{"formula": "TaMo8", "sg": "I4/mmm", "xc": "DFT (r2SCAN)", "unit-cell parameter a [Å]": 9.506, "lattice constant c [Å]": 3.171, "volumetric mass density [g/cm³]": 10.99, "average nearest-neighbour interatomic distance [Å]": 2.721, "minimum distance from Ta to its nearest neighbors [Å]": 2.770, "longest Ta–X distance (X = first-shell neighbor) [Å]": 2.770}
{"formula": "AgCo8NiPt2", "sg": "P2/m", "case": "-1% axial strain in the [010] direction", "xc": "DFT (PBEsol)", "unit-cell parameter a [Å]": 5.172, "unit cell dimension b [Å]": 3.526, "lattice constant c [Å]": 8.185, "volumetric mass density [g/cm³]": 12.03, "average nearest-neighbour interatomic distance [Å]": 2.461, "minimum distance from Ag to its nearest neighbors [Å]": 2.586}
{"formula": "manganese(II) hydride", "sg": "I4/mmm", "case": "5 GPa", "xc": "DFT (PBEsol)", "remark": "not the ground state", "unit-cell parameter a [Å]": 2.872, "lattice constant c [Å]": 3.979, "volumetric mass density [g/cm³]": 5.765, "average nearest-neighbour interatomic distance [Å]": 1.747, "minimum distance from H to its nearest neighbors [Å]": 1.747, "longest H–X distance (X = first-shell neighbor) [Å]": 1.747}
{"formula": "Cu3Pt", "sg": "Pmm2", "case": "-2% axial strain in the [010] direction", "xc": "DFT (PBEsol)", "unit-cell parameter a [Å]": 2.773, "unit cell dimension b [Å]": 4.128, "lattice constant c [Å]": 4.345, "volumetric mass density [g/cm³]": 12.88, "average nearest-neighbour interatomic distance [Å]": 2.550, "minimum distance from Cu to its nearest neighbors [Å]": 2.548}
{"formula": "Cu3CS4", "sg": "I-42m", "xc": "DFT (r2SCAN)", "unit-cell parameter a [Å]": 5.026, "lattice constant c [Å]": 9.714, "volumetric mass density [g/cm³]": 4.478, "average nearest-neighbour interatomic distance [Å]": 2.013, "minimum distance from S to its nearest neighbors [Å]": 1.860, "longest S–X distance (X = first-shell neighbor) [Å]": 1.860}
{"formula": "Ba2O9SrTi3", "sg": "Amm2", "case": "-3% equibiaxial strain in (010)", "xc": "DFT (PBEsol)", "unit-cell parameter a [Å]": 3.817, "unit cell dimension b [Å]": 17.11, "lattice constant c [Å]": 5.469, "volumetric mass density [g/cm³]": 6.042, "average nearest-neighbour interatomic distance [Å]": 2.050, "minimum distance from Ba to its nearest neighbors [Å]": 2.676}
{"formula": "MoTe8TiW2", "sg": "Pmm2", "xc": "r2SCAN+rVV10", "unit-cell parameter a [Å]": 3.581, "lattice constant c [Å]": 6.240, "volumetric mass density [g/cm³]": 8.098, "average nearest-neighbour interatomic distance [Å]": 2.733}
{"formula": "Se5V", "sg": "Cmcm", "case": "moments aligned ferromagnetically", "xc": "r2SCAN+D3(BJ)", "unit-cell parameter a [Å]": 3.570, "unit cell dimension b [Å]": 13.37, "lattice constant c [Å]": 11.92, "volumetric mass density [g/cm³]": 5.205, "average nearest-neighbour interatomic distance [Å]": 2.471}
{"formula": "Ge2NpRh2", "sg": "I4/mmm", "case": "+0.5% equibiaxial strain in (110)", "xc": "DFT (PBEsol)", "unit-cell parameter a [Å]": 4.052, "lattice constant c [Å]": 10.48, "volumetric mass density [g/cm³]": 11.35, "average nearest-neighbour interatomic distance [Å]": 2.575, "minimum distance from Np to its nearest neighbors [Å]": 3.121, "longest Np–X distance (X = first-shell neighbor) [Å]": 3.312}
{"formula": "indium gallium zinc oxide", "sg": "R3m", "xc": "hybrid DFT (HSE06)", "unit-cell parameter a [Å]": 3.315, "lattice constant c [Å]": 25.85, "volumetric mass density [g/cm³]": 6.356, "average nearest-neighbour interatomic distance [Å]": 1.987, "minimum distance from Zn to its nearest neighbors [Å]": 1.984, "longest Zn–X distance (X = first-shell neighbor) [Å]": 2.000, "observed": "InGaZnO4 (R-3m): density = 6.1 g/cm³ (single crystal, epitaxial film, X-ray reflectivity)"}
{"formula": "AlCo6Ga5", "sg": "Cmmm", "xc": "DFT (r2SCAN)", "unit-cell parameter a [Å]": 4.016, "unit cell dimension b [Å]": 12.05, "lattice constant c [Å]": 5.680, "volumetric mass density [g/cm³]": 8.807, "average nearest-neighbour interatomic distance [Å]": 2.454}
{"formula": "RaSr2PdO5", "sg": "Immm", "case": "-0.8% uniaxial strain along [010]", "xc": "DFT (r2SCAN)", "unit-cell parameter a [Å]": 3.993, "unit cell dimension b [Å]": 5.984, "lattice constant c [Å]": 11.75, "volumetric mass density [g/cm³]": 6.953, "average nearest-neighbour interatomic distance [Å]": 2.237, "minimum distance from Ra to its nearest neighbors [Å]": 2.974}